Q: What does LAK give for Zr5Sn3B (P63/mcm, hexagonal) (r2SCAN-relaxed structure)?
A: The ρλ along the a axis at constant λ is 46.8 ×10⁻¹⁶ Ω m², the (ρ₀λ)_c, constant mean free path is 12.2 ×10⁻¹⁶ Ω m² and the constant-mean-free-path ρλ (harmonic mean over the three principal axes) is 24.1 ×10⁻¹⁶ Ω m².

Q: What does HSE06 on r2SCAN geometries give for an O atom (of a hydroxyl; neighbours Ga at 1.94 Å (which has 5 O), In at 2.33 Å (6 O), In at 2.62 Å (4 O); H at 1.012 Å; 1.01 Å from the defect) at interstitial H (charge -1; as a hydroxyl; nearest metals Ga at 2.4 Å, In at 2.5 Å, Ga at 2.6 Å, In at 2.6 Å and In at 2.7 Å) in a-In-Ga-O (cation ratio In:Ga = 2:1) (remark: such values missed their lab check; a learned potential made the glass; metals trap two of the electrons, and in HSE06 such forms are almost never as stable as charge +1)?
A: The ¹⁷O quadrupole coupling C_Q (eQV_zz/h) is 4.77 MHz and the asymmetry parameter of the nuclear quadrupole interaction is 0.32.

Q: What does optB88-vdW//rev-vdW-DF2 give for dissociation of adsorbed AlHCl into AlCl* and H* on Al-terminated Al3Ta(110) (remark: the same calculation in rev-vdW-DF2 missed its lab check)?
A: The forward activation barrier from the adsorbed reactant is 0.62 eV.

Task: estimate the rev-vdW-DF2 result for crystalline TiCl4 (crystalline molecular solid, P21/c symmetry, primitive-cell Z = 4).
Answer: density 2.138 g cm⁻³, unit-cell length along the unique axis 6.463 Å and frequency of the lowest optical mode at the Γ point 38 cm^-1